Formula; System; Method; Remark; In 3d5/2 BE shift from the substrate signal [eV]; Initial-state contribution to the substrate-referenced indium 3d5/2 binding-energy shift [eV]; Final-state term of ΔE_B(In 3d5/2) relative to the substrate peak [eV]
amorphous InGaZnO4 with 6.9 OH groups/nm²; "In atom (in C2H7InNO; bonded to O and N, and to 2 O of the surface) of the adsorbed product of the step O-In(NMe2)2* + H2O → O-In(NMe2)(OH)* + HNMe2 (earlier: In(NMe2)3 monomer binds at O-H and loses NMe2 as HNMe2), surface coverage 0.86 nm⁻²"; r2SCAN ΔSCF on r2SCAN+rVV10 geometries; "its lab check passed, but had no case like this; one small patch, and a learned potential made the glass; the surface is metastable, as it has a lower form; the product may have lower forms"; 0.92; 0.62; 0.30
bare InP(110); "surface In atom (bonded to 3 P, and to O of the adsorbate; 2.3 Å below the adsorbate-free surface's top heavy atom; one of 2 alike) beside reacted O3 (split into 3 × O (on In and P)), coverage 0.68 per nm²"; r2SCAN ΔSCF on r2SCAN+rVV10 geometries; "its lab check passed, but had no case like this; other products may be lower"; 0.06; -0.13; 0.19